DFT results

Within r2SCAN, SnAuMnNbSi [Cm] (remark: the magnetic order is undecided) is found to have a largest atomic moment of 4.27 μB, a magnetisation of 0.51 T, a size of the spin polarisation at Fermi level of 10 % and a lead of parallel spins over the best other order of 0.0 meV per magnetic atom.

Within r2SCAN, MgCuOF2 [P2/m] is found to have a largest atomic moment of 0.60 μB, a magnetisation of 0.00 T and a lead of parallel spins over the best other order of -45 meV per magnetic atom.

Within r2SCAN+rVV10, Cu4O4TeS [P4/mmm] (remark: the magnetic order is undecided) is found to have a largest atomic moment of 0.27 μB, a magnetisation of 0.15 T, a size of the spin polarisation at Fermi level of 70 % and a lead of parallel spins over the best other order of 1 meV per magnetic atom.

Within r2SCAN+U, NiCu3O6 [R-3] is found to have a largest atomic moment of 1.04 μB, a magnetisation of 0.12 T and a size of the spin polarisation at Fermi level of 100 %.

Within r2SCAN+rVV10, Sc2NiSe5 [Cm] (remark: the magnetic order is undecided) is found to have a largest atomic moment of 0.61 μB, a magnetisation of 0.02 T, a size of the spin polarisation at Fermi level of 30 % and a lead of parallel spins over the best other order of 0.0 meV per magnetic atom.

SnCr2Te5 [P3m1] was studied in r2SCAN+rVV10 (remark: the magnetic order is undecided), where its largest atomic moment equals 3.29 μB, its magnetisation equals 0.32 T, its size of the spin polarisation at Fermi level equals 37 % and its lead of parallel spins over the best other order equals 0.0 meV per magnetic atom.

Within r2SCAN, Pd4Co12N3 [P4/mmm] is found to have a largest atomic moment of 2.15 μB, a magnetisation of 1.27 T, a size of the spin polarisation at Fermi level of 74 % and a lead of parallel spins over the best other order of 17 meV per magnetic atom.

Within r2SCAN, TaMn2Fe6 [Cmc21] is found to have a largest atomic moment of 4.06 μB, a magnetisation of 1.68 T, a size of the spin polarisation at Fermi level of 37 % and a lead of parallel spins over the best other order of -7 meV per magnetic atom.

VO2(M1) [P21/c] was studied in r2SCAN+U+rVV10 (remark: the magnetic order is undecided), where its largest atomic moment equals 0.82 μB, its magnetisation equals 0.40 T and its lead of parallel spins over the best other order equals 0.3 meV per magnetic atom.

Fe3MoLu2 [R-3m] was studied in r2SCAN, where its largest atomic moment equals 2.48 μB, its magnetisation equals 0.00 T, its size of the spin polarisation at Fermi level equals 0.00 % and its lead of parallel spins over the best other order equals -125 meV per magnetic atom.

Within r2SCAN, Al5Mn3Y4 [P-6m2] is found to have a largest atomic moment of 3.80 μB, a magnetisation of 0.00 T, a size of the spin polarisation at Fermi level of 0.00 % and a lead of parallel spins over the best other order of -131 meV per magnetic atom.

Within r2SCAN+U, V2GaO5 [P-1] is found to have a largest atomic moment of 1.51 μB, a magnetisation of 0.00 T and a lead of parallel spins over the best other order of -6 meV per magnetic atom.

TcMoO5 [P-62m] was studied in r2SCAN+U (remark: the magnetic order is undecided), where its largest atomic moment equals 0.54 μB and its magnetisation equals 0.04 T.

Within r2SCAN+U, CoAlCrO4 [Imma] is found to have a largest atomic moment of 2.49 μB, a magnetisation of 0.00 T and a lead of parallel spins over the best other order of -37 meV per magnetic atom.

Ca4Ga5As [P3m1] was studied in r2SCAN (remark: the magnetic order is undecided), where its largest atomic moment equals 0.11 μB, its magnetisation equals 0.00 T and its size of the spin polarisation at Fermi level equals 3 %.

Hg2Mn3Ba3As3 [P4/nmm] was studied in r2SCAN, where its largest atomic moment equals 3.93 μB, its magnetisation equals 0.00 T, its size of the spin polarisation at Fermi level equals 0.00 % and its lead of parallel spins over the best other order equals -274 meV per magnetic atom.

Li2FeF4 [P4/mmm] was studied in r2SCANh, where its largest atomic moment equals 3.49 μB, its magnetisation equals 0.00 T and its lead of parallel spins over the best other order equals -50 meV per magnetic atom.

VLaP2 [Cmm2] was studied in r2SCAN+rVV10 (remark: the magnetic order is undecided), where its largest atomic moment equals 1.06 μB, its magnetisation equals 0.00 T, its size of the spin polarisation at Fermi level equals 0.00 % and its lead of parallel spins over the best other order equals -2 meV per magnetic atom.

Within r2SCAN, Au4Ni [R-3m] (remark: the magnetic order is undecided) is found to have a largest atomic moment of 0.98 μB, a magnetisation of 0.13 T, a size of the spin polarisation at Fermi level of 35 % and a lead of parallel spins over the best other order of 1.1 meV per magnetic atom.

Within r2SCAN, BiCa2SrN3 [C2/m] is found to have a largest atomic moment of 0.25 μB, a magnetisation of 0.01 T and a size of the spin polarisation at Fermi level of 8 %.

GeIr2O7 [C222_1] was studied in r2SCAN+rVV10 (remark: the magnetic order is undecided), where its largest atomic moment equals 0.27 μB, its magnetisation equals 0.07 T, its size of the spin polarisation at Fermi level equals 11 % and its lead of parallel spins over the best other order equals -1 meV per magnetic atom.

Within r2SCAN+U, RuTiO4 [Pmn2_1] is found to have a largest atomic moment of 0.92 μB, a magnetisation of 0.00 T and a lead of parallel spins over the best other order of -98 meV per magnetic atom.

Y4Ge [P-42_1c] was studied in r2SCAN, where its largest atomic moment equals 0.21 μB, its magnetisation equals 0.16 T, its size of the spin polarisation at Fermi level equals 93 % and its lead of parallel spins over the best other order equals 11 meV per magnetic atom.

Within r2SCAN+U, FeNiCs2O4 [P2_1] is found to have a largest atomic moment of 3.63 μB, a magnetisation of 0.00 T and a lead of parallel spins over the best other order of -357 meV per magnetic atom.